DFT-LDA predicts that LiCuBi₂O₂S₂ [P4̄m2] has a V/N of 15.6 Å3/atom. DFT (PBEsol) predicts that CdBr₃ [C2] has a V/N of 35.2 Å3/atom. SevenNet-0 (machine-learned potential) gives TiNiAl₄ [I2₁2₁2₁] a V/N of 14.8 Å3/atom. mBEEF predicts that TiCoNi₂ [P4/mmm] has a V/N of 11.3 Å3/atom. SevenNet-0 (machine-learned potential) predicts that Ca₄H₆BrCl [C2/m] ([010] axis strained uniaxially by +1.5%) has a V/N of 14.7 Å3/atom. DFT (PBEsol) predicts that Sc6N [P-31m] has a V/N of 20.6 Å3/atom. PET-OMAD-S (machine-learned potential) predicts that Ti₂CuAl₂ [R3m] ([0001] axis strained uniaxially by +2%) has a V/N of 15.5 Å3/atom. HSE06 hybrid DFT predicts that MnPd₃Ni₁₂ [P4/mmm] has a V/N of 12.4 Å3/atom.